tetragonal CrCoAl2 (space group No. 123) by r2SCAN (remark: the magnetic order is undecided) => maximum atomic magnetic moment μ_max 3.18 Bohr magnetons, magnetization 0.00 T, abs(P(E_F)) 0.00 %, lowest energy among non-FM spin configurations, referenced to FM -132 meV per magnetic atom
tetragonal SiB10P10 (space group No. 109) by PBEsol => volume per atom 11.9 Å^3/atom
orthorhombic BaCoN (space group No. 57) by r2SCAN => maximum atomic magnetic moment μ_max 1.42 Bohr magnetons, magnetization 0.00 T, lowest energy among non-FM spin configurations, referenced to FM -203.5 meV per magnetic atom
LaPdSb (space group F-43m) by r2SCAN => volumetric mass density 7.65 g/cm3, formation energy ΔE_cp relative to the most competing phases 23 meV atom⁻¹, cohesive energy (E_coh) 4.77 eV/atom
FeHf2ZrN5 (space group P1) by r2SCAN => magnetic moment per atom 0.00 Bohr magnetons per atom
rhombohedral CoPtO3 (space group No. 148) by r²SCAN+U => heat of formation -0.95 eV/atom
monoclinic CuNbO4 (space group No. 13) by r2SCAN => volume per atom 10.8 Å^3/atom
orthorhombic SiOS (space group No. 24) by r²SCAN+rVV10 => volumetric mass density 2.34 g/cm3, formation energy ΔE_cp relative to the most competing phases 109 meV atom⁻¹, cohesive energy (E_coh) 5.38 eV/atom
ZrTa3Fe7Co (space group P3m1) by r2SCAN => volume per atom 13.8 Å^3/atom
cubic CdTi2S4 (space group No. 227), double counting: fixed, bands: pbesol, kelvin: 600 by PBEsol+DMFT at 600 K with a fixed double counting => smaller of the magnetic-ion shares of the valence and conduction band edge states in DMFT, taken as 0 when no gap exists or a wide band sets it 0.00 %
monoclinic Ti2SeS2 (space group No. 9) by r²SCAN+rVV10 => volumetric mass density 4.36 g/cm3, formation energy ΔE_cp relative to the most competing phases -6 meV atom⁻¹, cohesive energy (E_coh) 5.32 eV/atom, N(E_F) 0.45 per eV per atom
monoclinic SrSnSb2 (space group No. 12), without spin polarization by r2SCAN => volume per atom 34.0 Å^3/atom
trigonal Fe2HfSe4 (space group No. 164) by r²SCAN+rVV10 => magnetic moment per atom 0.00 Bohr magnetons per atom
monoclinic AlHfVO6 (space group No. 7) by r2SCAN => calculated E_g^dir 2.14 eV
tetragonal Ba4CoS5 (space group No. 129) by r2SCAN => magnetic moment per atom 0.00 Bohr magnetons per atom
monoclinic GeSiON2 (space group No. 8) by AFQMC on cohesion (against r²SCAN) => cohesive energy correction ΔE_coh from AFQMC 0.07 eV/atom
W2Mo2CH2 (space group Pbam), (100) surface by r2SCAN => surface energy per unit area 2.59 J/m²
monoclinic HfMo2O5 (space group No. 12) by r2SCAN => heat of formation -2.43 eV/atom
trigonal Na2NbSe3 (space group No. 162) by r²SCAN+rVV10 => volumetric mass density 4.60 g/cm3, formation energy ΔE_cp relative to the most competing phases 73 meV atom⁻¹, cohesive energy (E_coh) 3.96 eV/atom, N(E_F) 0.12 per eV per atom
orthorhombic Zn3InAlN4 (space group No. 62) by r2SCAN => heat of formation -0.34 eV/atom
Zr2IrPd5 (space group P4/mmm) by r2SCAN => magnetic moment per atom 0.00 Bohr magnetons per atom
rhombohedral Cu2OsTaO6 (space group No. 148) by r²SCAN+U => volume per atom 10.8 Å^3/atom
tetragonal Li2AcV2O6 (space group No. 139) by r2SCAN => volumetric mass density 5.49 g/cm3, formation energy ΔE_cp relative to the most competing phases 221 meV atom⁻¹, cohesive energy (E_coh) 5.68 eV/atom, N(E_F) 0.10 per eV per atom
tetragonal LiZnAsSe4 (space group No. 82) by HSEsol => volume per atom 25.1 Å^3/atom
cubic K2MnAgH6 (space group No. 225) by r2SCAN => volumetric mass density 3.38 g/cm3, formation energy ΔE_cp relative to the most competing phases 67 meV atom⁻¹, cohesive energy (E_coh) 2.31 eV/atom, N(E_F) 0.07 per eV per atom
tetragonal LaAl2 (space group No. 131) by r2SCAN => heat of formation -0.51 eV/atom [observed: LaAl2 (Fd-3m): formation enthalpy = -36 kcal/mol (298 K)]
orthorhombic Ag2OF (space group No. 55) by r2SCAN => magnetic moment per atom 0.00 Bohr magnetons per atom
tetragonal AgInAsO5 (space group No. 139) by r²SCAN+rVV10 (remark: the magnetic order is undecided) => magnetic moment per atom 0.12 Bohr magnetons per atom
BiOS (space group P1) by r²SCAN+rVV10 => heat of formation -0.97 eV/atom
Bi2MgO6 (space group P42/mnm) by r²SCAN+rVV10 => magnetic moment per atom 0.00 Bohr magnetons per atom
tetragonal BaNiAlSi2 (space group No. 131) by r2SCAN => magnetic moment per atom 0.00 Bohr magnetons per atom
triclinic Ag4P3 (space group No. 1) by r²SCAN+rVV10 => volume per atom 18.0 Å^3/atom